First-principles data

DFT-LDA predicts that cubic RhZrAs (space group F-43m) has a hole conductivity effective mass (directional harmonic mean) of 0.358 m_0.
TPSS gives rhombohedral RbCsHCl (space group R3m) (remark: doubtful) a hole conductivity effective mass (directional harmonic mean) of 7.699 m_0.
rVV10 predicts that triclinic ordered CdSn0.5Ge0.5Br4 (space group P-1) (remark: doubtful) has a hole conductivity effective mass (directional harmonic mean) of 0.979 m_0.
DFT (PBEsol) predicts that Mg2CuInSe4 (space group I-42m) has a hole conductivity effective mass (directional harmonic mean) of 0.309 m_0, a GH of 17.77 GPa, a Young's modulus (Voigt–Reuss–Hill average) of 48.06 GPa, an elastic modulus C11 of 67.78 GPa and an elastic modulus C12 of 48.53 GPa.
HSE06 hybrid DFT gives trigonal ThNa2As2 (space group P-3m1) (remark: doubtful) a hole conductivity effective mass (directional harmonic mean) of 0.402 m_0.
DFT (PBEsol) predicts that tetragonal MgBa2S2I2 (space group I4/mmm) has a hole conductivity effective mass (directional harmonic mean) of 0.861 m_0, a GH of 19.98 GPa, a Young's modulus (Voigt–Reuss–Hill average) of 50.58 GPa, an elastic modulus C11 of 73.80 GPa and an elastic modulus C12 of 28.03 GPa.
r2SCAN meta-GGA predicts that tetragonal Zn3MnTe4 (space group P-42m) has a hole conductivity effective mass (directional harmonic mean) of 0.363 m_0 and a maximum spin magnetic moment on a single atom of 4.476 μB.
DFT (PBEsol) predicts that monoclinic ordered In0.5Al0.5GaO3 (space group Cm) has a hole conductivity effective mass (directional harmonic mean) of 2.849 m_0, a GH of 65.33 GPa, a Young's modulus (Voigt–Reuss–Hill average) of 172.1 GPa, a max. Γ phonon freq. (computed cell) of 728.2 cm-1, an excess enthalpy over a mechanical mixture of Cm InAl3O6 and Cm InGa3O6 of -0.144 meV/atom and a Poisson's ratio (Voigt–Reuss–Hill average) of 0.317.
DFT-LDA gives KBrCl2 (space group R-3m) a hole conductivity effective mass (directional harmonic mean) of 1.366 m_0, a GH of 6.74 GPa, a Young's modulus (Voigt–Reuss–Hill average) of 18.25 GPa, an elastic modulus C11 of 30.72 GPa and an elastic modulus C12 of 19.11 GPa.
TASK gives tetragonal ordered Sc0.25In0.25Al0.5N (space group P-4m2) a hole conductivity effective mass (directional harmonic mean) of 1.008 m_0.
DFT-LDA gives NaLi2F3 (space group I4/mmm) a hole conductivity effective mass (directional harmonic mean) of 1.800 m_0.
r2SCAN meta-GGA predicts that In2SeBr4 (space group I4/mmm) has a hole conductivity effective mass (directional harmonic mean) of 0.409 m_0.
DFT-LDA predicts that tetragonal GaCuBe2Te4 (space group I-42m) has a hole conductivity effective mass (directional harmonic mean) of 0.228 m_0, a GH of 34.69 GPa, a Young's modulus (Voigt–Reuss–Hill average) of 87.91 GPa, an elastic modulus C11 of 94.59 GPa and an elastic modulus C12 of 46.90 GPa.
MS1 predicts that cubic RhTiLiGe (space group F-43m) (remark: doubtful) has a hole conductivity effective mass (directional harmonic mean) of 0.957 m_0.
HSE06+D3(BJ) predicts that monoclinic Bi3SbS4F4 (space group Pm) has a hole conductivity effective mass (directional harmonic mean) of 1.226 m_0 and a max. Γ phonon freq. (computed cell) of 356.9 cm-1.
DFT (PBEsol) predicts that BaSrW2O8 (space group I-4m2) (remark: doubtful) has a hole conductivity effective mass (directional harmonic mean) of 2.390 m_0.
r2SCAN meta-GGA predicts that triclinic ordered NaCd0.5Zn1.5Al0.5Ga0.5Se4 (space group P1) has a hole conductivity effective mass (directional harmonic mean) of 0.501 m_0, a GH of 16.58 GPa, a Young's modulus (Voigt–Reuss–Hill average) of 44.65 GPa, a Poisson's ratio (Voigt–Reuss–Hill average) of 0.346 and an isotropic aggregate VP of 3.999 km s⁻¹.
DFT-LDA predicts that tetragonal Rb2CsTeF (space group P4/mmm) has a hole conductivity effective mass (directional harmonic mean) of 0.532 m_0.
OFR2 gives monoclinic Au2Y2S3O (space group Pm) a hole conductivity effective mass (directional harmonic mean) of 0.863 m_0.
MGGAC gives trigonal ordered Al0.5In0.5WO4 (space group P-3m1) (remark: doubtful) a hole conductivity effective mass (directional harmonic mean) of 3.656 m_0.
DFT-LDA gives InGaSe3 (space group P21/m) a hole conductivity effective mass (directional harmonic mean) of 0.486 m_0.
r2SCAN meta-GGA gives MgYCuP2 (space group P3m1) a hole conductivity effective mass (directional harmonic mean) of 0.276 m_0.
r2SCAN meta-GGA gives SnGeSi2O8 (space group P2/m) a hole conductivity effective mass (directional harmonic mean) of 1.336 m_0.
PBEsol+D3(BJ) gives orthorhombic ordered Cs0.5K0.5Li2As0.5P0.5 (space group Pmm2) (remark: doubtful) a hole conductivity effective mass (directional harmonic mean) of 0.474 m_0.